BaKBO3 (C2/m) was studied in hybrid DFT (HSE06), where its mean nearest-neighbour (NN) distance of boron for a coordination number of 3 equals 1.380 angstrom.
Within DFT (r2SCAN), GaK2BC2 (C2/m) is found to have a mean nearest-neighbour (NN) distance of boron for a coordination number of 3 of 1.690 angstrom and a mean nearest-neighbour (NN) distance of gallium for a coordination number of 3 of 1.969 angstrom.